{"formula": "SiO2(101) (α-cristobalite, 4.9 single silanols/nm²)", "case": "band of the rock of CH3 bonded to Al (mixed with the motion of the slab's own bonds; the higher in wavenumber of 2 such; 2 modes per cell) at the reacting site after the step Hf-O-H* + AlMe3 → Hf-O-AlMe2* + CH4 (earlier: HfCl4 binds at O-H and loses Cl as HCl, then H2O replaces the grafted group's Cl with OH, releasing HCl (three times)), 1.6 nm² cell", "xc": "r2SCAN+rVV10", "remark": "such values missed their lab check in r2SCAN+rVV10; the product may have lower forms; less sure, as it couples to atoms that were held", "position of the band's lowest-lying mode in the harmonic approximation [cm^-1]": 708, "maximum harmonic wavenumber among the band's modes [cm^-1]": 741, "harmonic frequency (E ⊥ surface) [cm^-1]": 740, "harmonic wavenumber for an electric field parallel to the surface [cm^-1]": 711}